* rhombohedral barium carbodiimide: HSE06 calculated smallest direct band-gap energy Eg,dir 3.27 eV
* Ni2Zn2O5 [P-1]: r²SCAN+U average volume per atom 10.0 Å3/atom
* Pd7CoSe8 [P-4]: r2SCAN average volume per atom 19.8 Å3/atom
* Cu3O4 [Pm-3n]: r²SCAN+U heat of formation -0.44 eV atom⁻¹
* CoTiB4 [Cmmm]: r2SCAN average volume per atom 8.0 Å3/atom
* Li3B4O6N [Cc]: r2SCAN shear modulus μ 142 GPa, Young's modulus 344 GPa
* Cu3WAs4 [P2/m]: r²SCAN+rVV10 calculated Eg 0.00 eV
* Fe9(OH)27·5H2O [P1]: r²SCAN+U+rVV10 (remark: the magnetic order is undecided) maximum local magnetic moment 4.05 μB, μ_0M_s 0.09 T, E(lowest non-FM order) − E(FM) -112 meV per magnetic atom
* Tl2TeO6 [Pbcn]: HSE06 calculated smallest direct band-gap energy Eg,dir 0.91 eV
* strontium tetraborate (SrB4O7) [Pnma]: G0W0 from r²SCAN offset of the lowest direct bandgap above the fundamental bandgap in one-shot GW before excitonic corrections 0.22 eV
* Mn3YO5 [R3m]: r2SCAN crystal density 4.81 g/cc, formation energy ΔEcp relative to the most competing phases 27 meV atom⁻¹, crystal binding energy relative to isolated atoms 5.62 eV atom⁻¹
* V3TiLa2Na2O12 [R32]: r2SCAN calculated Eg 0.11 eV
* CoFe5Li6As6 [C222]: r2SCAN average volume per atom 15.5 Å3/atom
* FeMnSi2 [P2_1]: r2SCAN maximum local magnetic moment 1.99 μB, μ_0M_s 0.81 T, magnitude of the spin polarization at the Fermi level 68 %
* CoNiCa2N2 [P4_2/mcm], double counting: fixed, bands: r2scan, kelvin: 600: r²SCAN+DMFT at 600 K with a fixed double counting share of the density of states projected onto magnetic ions at the poorer gap edge in dynamical mean-field theory (0 if there is no gap or a wide band sets it) 0.00 %
* Li6TiSi [Cmcm]: r2SCAN heat of formation -0.12 eV atom⁻¹